First-principles data

Cr3O8Zn3 in R-3m, #166 | PBEsol | density of electronic states g(E) within roughly 0.4 eV on either side of the Fermi level 0.478 states/eV per atom | spin polarization around the Fermi energy 100 % | maximum local spin moment 2.552 μ_B
Hf6Co4Cu5Au in Amm2, -2.4% uniaxial strain along [001], other dimensions held | HSE06 | density of electronic states g(E) within roughly 0.4 eV on either side of the Fermi level 0.420 states/eV per atom | E_strained − E_unstrained 6.566 meV/atom | tension-positive uniaxial stress -5.564 GPa
Mg3Cu2Hg2P4 in P-3m1 | HSE06 | density of electronic states g(E) within roughly 0.4 eV on either side of the Fermi level 0.115 states/eV per atom
MgGd3O in R-3m | SCAN+rVV10 | density of electronic states g(E) within roughly 0.4 eV on either side of the Fermi level 0.746 states/eV per atom | maximum local spin moment 7.086 μ_B
CHf4O in I41md, #109 | PBEsol | density of electronic states g(E) within roughly 0.4 eV on either side of the Fermi level 0.418 states/eV per atom
Al2Cu3Zn in Immm, #71 | AM05 | density of electronic states g(E) within roughly 0.4 eV on either side of the Fermi level 0.180 states/eV per atom
Cr8TiV3 in P-4m2, #115 | PBEsol | density of electronic states g(E) within roughly 0.4 eV on either side of the Fermi level 1.082 states/eV per atom
HfTiV2Ge2 in I4mm | LDA | density of electronic states g(E) within roughly 0.4 eV on either side of the Fermi level 0.654 states/eV per atom
WCo6Al5 in Cmmm, spins ferromagnetic | PBEsol | density of electronic states g(E) within roughly 0.4 eV on either side of the Fermi level 0.558 states/eV per atom | spin polarization around the Fermi energy 25.95 % | maximum local spin moment 0.568 μ_B
CoMnNi8Pd2 in P-1, #2, +2.4% (001) biaxial strain, out-of-plane dimension fixed | HSE06 | density of electronic states g(E) within roughly 0.4 eV on either side of the Fermi level 0.246 states/eV per atom | spin polarization around the Fermi energy -14.47 % | maximum local spin moment 4.095 μ_B
Bi4S4Si in Cc, #9 | PBEsol | density of electronic states g(E) within roughly 0.4 eV on either side of the Fermi level 0.373 states/eV per atom
Ge6HfNi6 in P6/mmm, #191, +0.75% isotropic strain within the (0001) plane | r²SCAN | density of electronic states g(E) within roughly 0.4 eV on either side of the Fermi level 0.549 states/eV per atom | E_strained − E_unstrained 1.388 meV/atom | average in-plane stress (σxx + σyy)/2 (tensile > 0) 2.208 GPa